Calculated properties

orthorhombic Re3B (Cmcm, no. 63) was studied in LAK, where its DOS near EF (about ±0.2 eV) equals 0.517 states/eV per atom.
orthorhombic ordered Hf0.5Ti0.5Si (Pmmn, no. 59) was studied in PBE, where its DOS near EF (about ±0.2 eV) equals 0.460 states/eV per atom.
monoclinic BaSb2 (P2_1/m, no. 11) ((001) biaxial strain, ε∥ = +3%, ε⊥ = 0) was studied in PBEsol, where its DOS near EF (about ±0.2 eV) equals 0.162 states/eV per atom, its strain-induced change in total energy equals 15.50 meV atom⁻¹ and its mean in-plane stress (negative in compression) equals 2.318 GPa.
HfTa3C4 (Pm-3m) (at 5 GPa) was studied in PBE, where its DOS near EF (about ±0.2 eV) equals 0.282 states/eV per atom.
Within LDA, hcp La (P63/mmc) (+2.4% uniaxial strain along [11-20]) is found to have a DOS near EF (about ±0.2 eV) of 1.700 states/eV per atom, an average vF of 3.892 10⁵ m/s and a uniaxial stress σ (positive in tension) of 0.839 GPa.
Within LDA (VWN), orthorhombic Al4CuNiIr2 (Cmmm, no. 65) (-1.2% uniaxial deformation along [010]) is found to have a DOS near EF (about ±0.2 eV) of 0.297 states/eV per atom.
Within LDA, monoclinic Ti2ZrHfN4 (C2/m, no. 12) is found to have a DOS near EF (about ±0.2 eV) of 0.391 states/eV per atom.
Within PBEsol, Ni2Ti2As3F3 (R3) is found to have a DOS near EF (about ±0.2 eV) of 0.694 states/eV per atom.
hexagonal tantalum nitride (TaN) (P6_3/mmc, no. 194) ((0001) plane strained biaxially by -1.5%) was studied in r2SCAN, where its DOS near EF (about ±0.2 eV) equals 0.210 states/eV per atom, its average vF equals 5.433 10⁵ m/s, its strain-induced change in total energy equals 12.52 meV atom⁻¹ and its mean in-plane stress (negative in compression) equals -12.55 GPa.
Within AM05, rhombohedral ordered Ge0.875Si0.125 (R3, no. 146) is found to have a DOS near EF (about ±0.2 eV) of 0.149 states/eV per atom.
Within r2SCAN, MnP-type chromium phosphide (Pnma, no. 62) is found to have a DOS near EF (about ±0.2 eV) of 0.725 states/eV per atom, a Hill-averaged shear modulus GH of 147.2 GPa and a polycrystalline Young's modulus (Hill) of 356.6 GPa.
Within PBEsol, Cu (Fm-3m) (at 12 GPa) is found to have a DOS near EF (about ±0.2 eV) of 0.284 states/eV per atom, an average vF of 11.17 10⁵ m/s, a direction-averaged Drude plasma frequency of 9.387 eV and a ⟨ρλ⟩ (orientational average) of 6.273 10⁻¹⁶ Ω m². Experimentally, Cu (Fm-3m) at ambient pressure has a plasma energy of 9 eV (approximate, Drude plasma energy).
orthorhombic AgNS2 (Imm2, no. 44) was studied in r²SCAN+D3(BJ), where its DOS near EF (about ±0.2 eV) equals 0.394 states/eV per atom and its average vF equals 5.234 10⁵ m/s.
CoTaSi2 (Pmmm) was studied in r2SCAN, where its DOS near EF (about ±0.2 eV) equals 0.631 states/eV per atom and its average vF equals 3.443 10⁵ m/s.
PtSi (P213) (on the lattice of CoSi) was studied in PBE, where its DOS near EF (about ±0.2 eV) equals 0.246 states/eV per atom.
rhombohedral ordered HgS0.5Se0.5 (R-3m, no. 166) was studied in LAK, where its DOS near EF (about ±0.2 eV) equals 0.449 states/eV per atom and its average vF equals 4.657 10⁵ m/s.
Al (Fm-3m) was studied in PBEsol, where its DOS near EF (about ±0.2 eV) equals 0.391 states/eV per atom, its Hill-averaged shear modulus GH equals 34.78 GPa, its polycrystalline Young's modulus (Hill) equals 91.57 GPa, its energy relative to hcp equals -32.79 meV atom⁻¹, its Poisson's ratio from the Hill-averaged bulk and shear moduli equals 0.317 and its aggregate compressional wave velocity VP equals 6.839 km/s. In experiments on Al (Fm-3m), the shear modulus is 26.2 GPa (fcc, 99.996 mass% purity), the Young's modulus is 70.6 GPa (fcc, 293 K), the Poisson's ratio is 0.33 (fcc) and the longitudinal speed of sound is 6.36 km/s (polycrystal, commercial purity foil, ultrasonic velocity).
Within r2SCAN, monoclinic Sn3InAu (Cc, no. 9) ((100) biaxial strain, ε∥ = +1%, ε⊥ = 0) is found to have a DOS near EF (about ±0.2 eV) of 0.409 states/eV per atom.
Within PBE, rhombohedral ordered Sn0.25Si0.25Ge0.5 (R-3m, no. 166) is found to have a DOS near EF (about ±0.2 eV) of 0.198 states/eV per atom.
CoNiSi4 (P4/mmm) (-0.8% uniaxial strain along [100]) was studied in PBE, where its DOS near EF (about ±0.2 eV) equals 0.181 states/eV per atom.
hexagonal Mg2AsTe2 (P6_3/mmc, no. 194) (external pressure of 3 GPa) was studied in TPSS, where its DOS near EF (about ±0.2 eV) equals 0.692 states/eV per atom.
Hf3Nb4 (Fmm2) (-1.5% uniaxial strain along [010]) was studied in PBE, where its DOS near EF (about ±0.2 eV) equals 1.572 states/eV per atom, its strain-induced change in total energy equals 1.925 meV atom⁻¹ and its uniaxial stress σ (positive in tension) equals -1.500 GPa.
Within PBE+D3(BJ), 1T-niobium diselenide ((0001) biaxial strain, ε∥ = -3%, ε⊥ = 0) is found to have a DOS near EF (about ±0.2 eV) of 0.510 states/eV per atom, an average vF of 5.682 10⁵ m/s, a strain-induced change in total energy of 22.82 meV atom⁻¹ and a mean in-plane stress (negative in compression) of -6.403 GPa.
orthorhombic Mo2WNbTa2 (Cmm2, no. 35) was studied in PBE, where its DOS near EF (about ±0.2 eV) equals 0.689 states/eV per atom.
Within LDA, monoclinic Al3Cu3Ni2 (C2/m, no. 12) ((010) plane strained biaxially by +1.5%) is found to have a DOS near EF (about ±0.2 eV) of 0.326 states/eV per atom, a strain-induced change in total energy of 3.638 meV atom⁻¹ and a mean in-plane stress (negative in compression) of 2.902 GPa.
Within LDA, trigonal NbSrAsS6 (P312, no. 149) (remark: doubtful) is found to have a DOS near EF (about ±0.2 eV) of 0.258 states/eV per atom.
Within PBEsol, SrInVO4 (I4mm) (at 5 GPa) (remark: doubtful: the average over energy may be far from the value at the Fermi level itself, and can even change the other way) is found to have a DOS near EF (about ±0.2 eV) of 0.404 states/eV per atom.
A two-dimensional structure of Mo2TiS6 (in the unit cell of TiSn2S6) was studied in PBEsol, where its DOS near EF (about ±0.2 eV) equals 0.529 states/eV per atom.
BaNi2As2 (C2/m) (-0.8% biaxial strain in the (001) plane) was studied in PBEsol, where its DOS near EF (about ±0.2 eV) equals 0.693 states/eV per atom, its strain-induced change in total energy equals 1.139 meV atom⁻¹ and its mean in-plane stress (negative in compression) equals -1.142 GPa.
orthorhombic NiPtIr2Si4 (Amm2, no. 38) was studied in r²SCAN+rVV10, where its DOS near EF (about ±0.2 eV) equals 0.262 states/eV per atom.
monoclinic ordered PbSi0.5Ge1.5 (Cm, no. 8) was studied in PBEsol, where its DOS near EF (about ±0.2 eV) equals 0.107 states/eV per atom.
orthorhombic Nb2CSi (Pmmn, no. 59) (external pressure of 12 GPa) was studied in WC, where its DOS near EF (about ±0.2 eV) equals 0.571 states/eV per atom.